| compound | symmetry | system | theory | remark | result |
|---|---|---|---|---|---|
| titanium vanadium oxide (TiV<sub>2</sub>O<sub>6</sub>) | Cm, no. 8 | - | r2SCAN+U+rVV10 | - | formation energy per atom -2.7 eV atom⁻¹ |
| PtGeS | Pca2<sub>1</sub>, no. 29 | neutral vacant S site, S-rich conditions | r²SCAN | - | formation energy E<sub>f</sub> 3.4 eV |
| Gd3Co4Ge4 | Immm | - | r²SCAN | - | formation energy per atom -0.5 eV atom⁻¹ |
| zirconium niobium germanide (Zr<sub>3</sub>Nb<sub>2</sub>Ge<sub>3</sub>) | P6<sub>3</sub>/mcm, no. 193 | - | r²SCAN | - | compression modulus 148 GPa |
| In2AlAs3 | I-4m2 | - | r²SCAN | - | magnetic moment per atom 0.0 μB/atom |
| Zr<sub>3</sub>Al<sub>2</sub> intermetallic | P4<sub>2</sub>/mnm, no. 136 | - | r²SCAN | - | volume per atom 20 Å3/atom |
| Ga2Ti7O6 | C2/m | (20-1) surface | r²SCAN | on the O side of (20−1), C next to Ti, H to Ga and Ti | r2SCAN energy of CH<sub>4</sub> fragments coadsorbed on neighboring sites 0.05 eV |
| gadolinium copper silicide (GdCuSi) | P6<sub>3</sub>/mmc, no. 194 | - | r²SCAN | - | volume per atom 19 Å3/atom |
| Cu<sub>2</sub>ZnSiTe<sub>2</sub>S<sub>2</sub> | C2, no. 5 | substitutional Cr impurity at the Si site | the study of a defect (r2SCAN, along one configuration coordinate) | - | defect emission linewidth (FWHM) at T = 300 K 0.17 eV |
| Sb2TeI | R-3m | (0001) surface | RPBE | - | H adsorption energy (RPBE) 1.23 eV |
| ordered AlSb<sub>0.5</sub>As<sub>0.5</sub> | I-42d, no. 122 | substitutional Si impurity at the As site | r2SCAN+rVV10, against HSE06's band edges | - | acceptor transition level relative to the valence band maximum 0.04 eV; ionisation energy of the defect's deepest level with respect to the closer band edge 0.04 eV |
| Ag2CuAsO4 | P1 | (112) surface, another cut | r²SCAN | may be polar | γ<sub>surf</sub> 0.6 J/m² |
| stillwellite-type BaBPO<sub>5</sub> | - | - | the study of doping limits (r2SCAN, against HSE06's band edges) | - | n-type pinning energy below the CBM 2.38 eV; p-type pinning energy relative to the VBM 0.89 eV |
| CdIn2SnAs4 | I-42m | - | HSE06+D3 | - | formation energy per atom -0.2 eV atom⁻¹ |
| V<sub>3</sub>Mn<sub>2</sub>Ru intermetallic | P4/mmm, no. 123 | (213) surface | r²SCAN | - | γ<sub>surf</sub> 2.6 J/m² |
| CaAl(HAsO<sub>4</sub>)(AsO<sub>4</sub>)·2H<sub>2</sub>O | P2<sub>1</sub>, no. 4 | (100) surface | r2SCAN+rVV10 | perhaps lowered by a distortion | γ<sub>surf</sub> 0.8 J/m² |